α-AlF3(01-12) with a single AlF3 ad-unit, reaction Al(CO)* + 3 F* → AlF3(CO)(g) at the added Al atom (originally bonded to 5 F), 1.92 nm² slab cell by RPBE//r2SCAN+rVV10 (remark: not checked against measurements; a state may be metastable) -> desorption energy of the etching product 1.28 eV